Computed values

PBEsol predicts that Mg₃Cd₂HgS₆ [#156] (remark: doubtful) has a one-third of the trace of the high-frequency dielectric tensor of 5.593, an isotropic average of the lattice thermal conductivity tensor at 300 K of 4.843 W/(m·K), a κph(300 K) perpendicular to the c axis of 6.467 W/(m·K), a c-axis lattice thermal conductivity at 300 K of 1.596 W/(m·K), an average lattice thermal conductivity of the isotopically pure crystal at 300 K of 4.989 W/(m·K) and a zero-frequency electronic refractive index (directional average) of 2.365.
PBEsol predicts that Cu2ZnBr4 [I-42m] (remark: doubtful) has a one-third of the trace of the high-frequency dielectric tensor of 4.888 and a zero-frequency electronic refractive index (directional average) of 2.211.
PBEsol gives BaCu₂O₂ [#141] ([001], [100] shear strain component = +2.25%) (remark: doubtful) a one-third of the trace of the high-frequency dielectric tensor of 6.268 and a zero-frequency electronic refractive index (directional average) of 2.504.
PBEsol predicts that Ca₃PBrI₂ [#6] (remark: doubtful: it relaxed to a cell whose proportions differ from the given one's by over 8%) has a one-third of the trace of the high-frequency dielectric tensor of 4.122 and a zero-frequency electronic refractive index (directional average) of 2.030.